Relaxed structures from a DFT study of these cases, among others:
- a bilayer of ZrSSe (Se-Zr-S from the bottom) on SnS2 in AbC AcB stacking; sites lettered from the bottom, anions in capitals, strained to a common lattice
- a bilayer of ZrSSe (Se-Zr-S from the bottom) on SnS2 in AbC BaC stacking; sites lettered from the bottom, anions in capitals, strained to a common lattice
- a bilayer of ZrSSe (Se-Zr-S from the bottom) on SnS2 midway between AbC AcB and AbC BaC stacking; sites lettered from the bottom, anions in capitals, strained to a common lattice
- a bilayer of ZrSSe (Se-Zr-S from the bottom) on SnS2 in AbC CbA stacking; sites lettered from the bottom, anions in capitals, strained to a common lattice
- a bilayer of ZrSSe (Se-Zr-S from the bottom) on SnS2 sliding from AbC AcB to AbC BaC stacking; sites lettered from the bottom, anions in capitals, strained to a common lattice
- a bilayer of ZrSSe (Se-Zr-S from the bottom) on SnS2 with its upper layer shifted 1/6 of the cell's long diagonal from AbC CbA stacking; sites lettered from the bottom, anions in capitals, strained to a common lattice
- a bilayer of ZrSSe (Se-Zr-S from the bottom) on SnS2 with its upper layer shifted 5/12 of the cell's long diagonal from AbC CbA stacking; sites lettered from the bottom, anions in capitals, strained to a common lattice
- a bilayer of ZrSSe (Se-Zr-S from the bottom) on SnS2 with its upper layer shifted 7/12 of the cell's long diagonal from AbC CbA stacking; sites lettered from the bottom, anions in capitals, strained to a common lattice

They can include metastable forms, forms that only their symmetry keeps from distorting, and reference structures, such as a clean host or a free molecule. Many lattices were held, and may come from another functional.

A free-standing sheet (3 S, 1 Se, 1 Sn and 1 Zr atoms), relaxed in r2SCAN+rVV10:
6
Lattice="3.1978 -1.8462 0 3.1978 1.8462 0 0 0 24" pbc="T T F"
S 0 0 7.158
Sn 2.132 0 8.613
S 4.264 0 10.069
Se 4.264 0 13.797
Zr 2.132 0 15.434
S 0 0 16.842

A free-standing sheet (3 S, 1 Se, 1 Sn and 1 Zr atoms), relaxed in r2SCAN+rVV10 with the layers' lateral shift held:
6
Lattice="3.1978 -1.8462 0 3.1978 1.8462 0 0 0 24" pbc="T T F"
S 0.005 0 7.29
Sn 2.135 0 8.745
S 4.255 0 10.201
Se 5.334 0 13.665
Zr 3.194 0 15.302
S 1.066 0 16.71

A free-standing sheet (3 S, 1 Se, 1 Sn and 1 Zr atoms), relaxed in r2SCAN+rVV10:
6
Lattice="3.1978 -1.8462 0 3.1978 1.8462 0 0 0 24" pbc="T T F"
S 0 0 7.45
Sn 2.132 0 8.905
S 4.264 0 10.361
Se 0 0 13.504
Zr 4.264 0 15.142
S 2.132 0 16.549

A free-standing sheet (3 S, 1 Se, 1 Sn and 1 Zr atoms), relaxed in r2SCAN+rVV10 with the layers' lateral shift held:
6
Lattice="3.1978 -1.8462 0 3.1978 1.8462 0 0 0 24" pbc="T T F"
S 6.392 0 7.426
Sn 2.13 0 8.881
S 4.269 0 10.337
Se 0.532 0 13.529
Zr 4.798 0 15.166
S 2.665 0 16.574

A free-standing sheet (3 S, 1 Se, 1 Sn and 1 Zr atoms), relaxed in r2SCAN+rVV10 with the layers' lateral shift held:
6
Lattice="3.1978 -1.8462 0 3.1978 1.8462 0 0 0 24" pbc="T T F"
S 6.393 0 7.414
Sn 2.131 0 8.868
S 4.267 0 10.324
Se 1.066 0 13.541
Zr 5.329 0 15.178
S 3.198 0 16.586

A free-standing sheet (3 S, 1 Se, 1 Sn and 1 Zr atoms), relaxed in r2SCAN+rVV10 with the layers' lateral shift held:
6
Lattice="3.1978 -1.8462 0 3.1978 1.8462 0 0 0 24" pbc="T T F"
S 0.001 0 7.449
Sn 2.132 0 8.903
S 4.262 0 10.359
Se 1.601 0 13.507
Zr 5.861 0 15.143
S 3.73 0 16.551

A free-standing sheet (3 S, 1 Se, 1 Sn and 1 Zr atoms), relaxed in r2SCAN+rVV10:
6
Lattice="3.1978 -1.8462 0 3.1978 1.8462 0 0 0 24" pbc="T T F"
S 0 0 7.485
Sn 2.132 0 8.939
S 4.264 0 10.394
Se 2.132 0 13.471
Zr 0 0 15.107
S 4.264 0 16.516

A free-standing sheet (3 S, 1 Se, 1 Sn and 1 Zr atoms), relaxed in r2SCAN+rVV10 with the layers' lateral shift held:
6
Lattice="3.1978 -1.8462 0 3.1978 1.8462 0 0 0 24" pbc="T T F"
S 6.391 0 7.294
Sn 2.129 0 8.749
S 4.271 0 10.205
Se 3.194 0 13.661
Zr 1.07 0 15.298
S 5.33 0 16.706

A free-standing sheet (3 S, 1 Se, 1 Sn and 1 Zr atoms), relaxed in rev-vdW-DF2:
6
Lattice="3.1992 -1.8471 0 3.1992 1.8471 0 0 0 24" pbc="T T F"
S 0 0 7.177
Sn 2.133 0 8.658
S 4.266 0 10.143
Se 4.266 0 13.76
Zr 2.133 0 15.412
S 0 0 16.821

A free-standing sheet (3 S, 1 Se, 1 Sn and 1 Zr atoms), relaxed in rev-vdW-DF2 with the layers' lateral shift held:
6
Lattice="3.1992 -1.8471 0 3.1992 1.8471 0 0 0 24" pbc="T T F"
S 0.007 0 7.307
Sn 2.137 0 8.788
S 4.254 0 10.272
Se 5.337 0 13.631
Zr 3.194 0 15.284
S 1.066 0 16.692

A free-standing sheet (3 S, 1 Se, 1 Sn and 1 Zr atoms), relaxed in rev-vdW-DF2:
6
Lattice="3.1992 -1.8471 0 3.1992 1.8471 0 0 0 24" pbc="T T F"
S 0 0 7.468
Sn 2.133 0 8.948
S 4.266 0 10.432
Se 0 0 13.469
Zr 4.266 0 15.124
S 2.133 0 16.532

A free-standing sheet (3 S, 1 Se, 1 Sn and 1 Zr atoms), relaxed in rev-vdW-DF2 with the layers' lateral shift held:
6
Lattice="3.1992 -1.8471 0 3.1992 1.8471 0 0 0 24" pbc="T T F"
S 6.394 0 7.445
Sn 2.131 0 8.926
S 4.272 0 10.41
Se 0.531 0 13.491
Zr 4.8 0 15.146
S 2.666 0 16.554

A free-standing sheet (3 S, 1 Se, 1 Sn and 1 Zr atoms), relaxed in rev-vdW-DF2 with the layers' lateral shift held:
6
Lattice="3.1992 -1.8471 0 3.1992 1.8471 0 0 0 24" pbc="T T F"
S 6.395 0 7.431
Sn 2.132 0 8.911
S 4.27 0 10.396
Se 1.066 0 13.506
Zr 5.332 0 15.16
S 3.199 0 16.569

A free-standing sheet (3 S, 1 Se, 1 Sn and 1 Zr atoms), relaxed in rev-vdW-DF2 with the layers' lateral shift held:
6
Lattice="3.1992 -1.8471 0 3.1992 1.8471 0 0 0 24" pbc="T T F"
S 0 0 7.468
Sn 2.133 0 8.948
S 4.265 0 10.431
Se 1.601 0 13.47
Zr 5.864 0 15.123
S 3.732 0 16.533

A free-standing sheet (3 S, 1 Se, 1 Sn and 1 Zr atoms), relaxed in rev-vdW-DF2:
6
Lattice="3.1992 -1.8471 0 3.1992 1.8471 0 0 0 24" pbc="T T F"
S 0 0 7.504
Sn 2.133 0 8.984
S 4.266 0 10.467
Se 2.133 0 13.434
Zr 0 0 15.087
S 4.266 0 16.497

A free-standing sheet (3 S, 1 Se, 1 Sn and 1 Zr atoms), relaxed in rev-vdW-DF2 with the layers' lateral shift held:
6
Lattice="3.1992 -1.8471 0 3.1992 1.8471 0 0 0 24" pbc="T T F"
S 6.393 0 7.31
Sn 2.129 0 8.79
S 4.274 0 10.274
Se 3.195 0 13.628
Zr 1.071 0 15.28
S 5.332 0 16.689

A free-standing sheet (3 S, 1 Se, 1 Sn and 1 Zr atoms), relaxed in optB86b-vdW:
6
Lattice="3.1941 -1.8441 0 3.1941 1.8441 0 0 0 24" pbc="T T F"
S 0 0 7.174
Sn 2.129 0 8.656
S 4.259 0 10.14
Se 4.259 0 13.758
Zr 2.129 0 15.413
S 0 0 16.825

A free-standing sheet (3 S, 1 Se, 1 Sn and 1 Zr atoms), relaxed in optB86b-vdW with the layers' lateral shift held:
6
Lattice="3.1941 -1.8441 0 3.1941 1.8441 0 0 0 24" pbc="T T F"
S 0.007 0 7.301
Sn 2.133 0 8.782
S 4.248 0 10.267
Se 5.329 0 13.631
Zr 3.189 0 15.286
S 1.064 0 16.698

A free-standing sheet (3 S, 1 Se, 1 Sn and 1 Zr atoms), relaxed in optB86b-vdW:
6
Lattice="3.1941 -1.8441 0 3.1941 1.8441 0 0 0 24" pbc="T T F"
S 0 0 7.46
Sn 2.129 0 8.942
S 4.259 0 10.425
Se 0 0 13.471
Zr 4.259 0 15.128
S 2.129 0 16.539

A free-standing sheet (3 S, 1 Se, 1 Sn and 1 Zr atoms), relaxed in optB86b-vdW with the layers' lateral shift held:
6
Lattice="3.1941 -1.8441 0 3.1941 1.8441 0 0 0 24" pbc="T T F"
S 6.384 0 7.437
Sn 2.128 0 8.918
S 4.265 0 10.402
Se 0.53 0 13.495
Zr 4.793 0 15.151
S 2.662 0 16.563

A free-standing sheet (3 S, 1 Se, 1 Sn and 1 Zr atoms), relaxed in optB86b-vdW with the layers' lateral shift held:
6
Lattice="3.1941 -1.8441 0 3.1941 1.8441 0 0 0 24" pbc="T T F"
S 6.385 0 7.424
Sn 2.129 0 8.905
S 4.263 0 10.39
Se 1.064 0 13.508
Zr 5.324 0 15.163
S 3.194 0 16.575

A free-standing sheet (3 S, 1 Se, 1 Sn and 1 Zr atoms), relaxed in optB86b-vdW with the layers' lateral shift held:
6
Lattice="3.1941 -1.8441 0 3.1941 1.8441 0 0 0 24" pbc="T T F"
S 0 0 7.46
Sn 2.13 0 8.941
S 4.258 0 10.424
Se 1.599 0 13.472
Zr 5.855 0 15.127
S 3.726 0 16.54

A free-standing sheet (3 S, 1 Se, 1 Sn and 1 Zr atoms), relaxed in optB86b-vdW:
6
Lattice="3.1941 -1.8441 0 3.1941 1.8441 0 0 0 24" pbc="T T F"
S 0 0 7.496
Sn 2.129 0 8.976
S 4.259 0 10.459
Se 2.129 0 13.437
Zr 0 0 15.092
S 4.259 0 16.505

A free-standing sheet (3 S, 1 Se, 1 Sn and 1 Zr atoms), relaxed in optB86b-vdW with the layers' lateral shift held:
6
Lattice="3.1941 -1.8441 0 3.1941 1.8441 0 0 0 24" pbc="T T F"
S 6.383 0 7.304
Sn 2.126 0 8.785
S 4.268 0 10.269
Se 3.19 0 13.628
Zr 1.069 0 15.283
S 5.324 0 16.695

A free-standing sheet (3 S, 1 Se, 1 Sn and 1 Zr atoms), relaxed in LDA:
6
Lattice="3.1502 -1.8188 0 3.1502 1.8188 0 0 0 24" pbc="T T F"
S 0 0 7.252
Sn 2.1 0 8.717
S 4.2 0 10.185
Se 4.2 0 13.71
Zr 2.1 0 15.348
S 0 0 16.746

A free-standing sheet (3 S, 1 Se, 1 Sn and 1 Zr atoms), relaxed in LDA with the layers' lateral shift held:
6
Lattice="3.1502 -1.8188 0 3.1502 1.8188 0 0 0 24" pbc="T T F"
S 0.007 0 7.389
Sn 2.103 0 8.853
S 4.191 0 10.323
Se 5.254 0 13.573
Zr 3.146 0 15.212
S 1.051 0 16.61

A free-standing sheet (3 S, 1 Se, 1 Sn and 1 Zr atoms), relaxed in LDA:
6
Lattice="3.1502 -1.8188 0 3.1502 1.8188 0 0 0 24" pbc="T T F"
S 0 0 7.562
Sn 2.1 0 9.026
S 4.2 0 10.496
Se 0 0 13.397
Zr 4.2 0 15.041
S 2.1 0 16.437

A free-standing sheet (3 S, 1 Se, 1 Sn and 1 Zr atoms), relaxed in LDA with the layers' lateral shift held:
6
Lattice="3.1502 -1.8188 0 3.1502 1.8188 0 0 0 24" pbc="T T F"
S 6.296 0 7.542
Sn 2.098 0 9.006
S 4.207 0 10.475
Se 0.523 0 13.419
Zr 4.727 0 15.061
S 2.625 0 16.457

A free-standing sheet (3 S, 1 Se, 1 Sn and 1 Zr atoms), relaxed in LDA with the layers' lateral shift held:
6
Lattice="3.1502 -1.8188 0 3.1502 1.8188 0 0 0 24" pbc="T T F"
S 6.297 0 7.532
Sn 2.099 0 8.996
S 4.205 0 10.466
Se 1.05 0 13.429
Zr 5.251 0 15.069
S 3.15 0 16.467

A free-standing sheet (3 S, 1 Se, 1 Sn and 1 Zr atoms), relaxed in LDA with the layers' lateral shift held:
6
Lattice="3.1502 -1.8188 0 3.1502 1.8188 0 0 0 24" pbc="T T F"
S 0 0 7.573
Sn 2.101 0 9.036
S 4.2 0 10.506
Se 1.576 0 13.389
Zr 5.775 0 15.028
S 3.675 0 16.427

A free-standing sheet (3 S, 1 Se, 1 Sn and 1 Zr atoms), relaxed in LDA:
6
Lattice="3.1502 -1.8188 0 3.1502 1.8188 0 0 0 24" pbc="T T F"
S 0 0 7.615
Sn 2.1 0 9.077
S 4.2 0 10.547
Se 2.1 0 13.347
Zr 0 0 14.987
S 4.2 0 16.386

A free-standing sheet (3 S, 1 Se, 1 Sn and 1 Zr atoms), relaxed in LDA with the layers' lateral shift held:
6
Lattice="3.1502 -1.8188 0 3.1502 1.8188 0 0 0 24" pbc="T T F"
S 6.296 0 7.395
Sn 2.097 0 8.859
S 4.207 0 10.328
Se 3.147 0 13.568
Zr 1.054 0 15.206
S 5.25 0 16.604

A free-standing sheet (3 S, 1 Se, 1 Sn and 1 Zr atoms), relaxed in r2SCAN+rVV10 with the layers' lateral shift held:
6
Lattice="3.1978 -1.8462 0 3.1978 1.8462 0 0 0 24" pbc="T T F"
S 3.196 1.84 7.362
Sn 2.131 -0.003 8.817
S 4.266 0.009 10.273
Se 1.066 0.458 13.593
Zr 5.329 0.464 15.23
S 3.198 0.463 16.638
